Calculated properties

crystal; symmetry; system; method; Abbe value
rhombohedral Ca1 Cs1 O4 Ta1; R-3; gap: HSE06, wavelength: 589, thickness: 500; an independent-particle absorption spectrum (r²SCAN, shifted to HSE06's gap); 45.0